Calculated properties

a-InGaZnO4, O atom (bonded to 1 Ga and 3 Zn; 3.66 Å from the defect) at an O vacancy holding one H (charge -1; as H on metal; the missing O was bonded to 2 In, 1 Ga and 1 Zn; nearest metals In at 1.6 Å, In at 2.0 Å, Zn at 2.2 Å, Ga at 3.3 Å and Ga at 3.4 Å)
functional: LAK on r²SCAN geometries
remark: such values missed their lab check; a learned potential made the glass; metals trap two of the electrons, and in HSE06 such forms are almost never as stable as charge +1
¹⁷O quadrupole coupling constant (C_Q): -3.48 MHz